DFT results

1. amorphous SiO2 with 4.1 OH per nm², surface O atom (bonded to Si, and to Si of the adsorbate; 0.4 Å below the adsorbate-free surface's top heavy atom) beside the adsorbed product of the step O-SiH2I* + H2O → O-SiH2(OH)* + HI (earlier: SiH2I2 binds at O-H and loses I as HI), coverage 0.69 per nm²: r²SCAN+rVV10 (remark: one small patch, and a learned potential made the glass; the surface is metastable, as it has a lower form; the product may have lower forms) bond length O-Si 1.61 Å, bond length O-Si (to the adsorbate) 1.64 Å